When a neutral Si vacancy defect in rhombohedral Co₂La₂Si (space group R3̄m) (35-atom simulation cell, with respect to the elemental phases) is calculated with PET-OMAD-S (machine-learned potential) (remark: doubtful: it relaxed to a cell whose proportions differ from the given one's by over 8%), the formation enthalpy is 3.58 eV.
When orthorhombic VNb₂Ge₆ (space group C222) is calculated with HSE06 hybrid DFT, the theoretical energy band gap is 0.00 eV.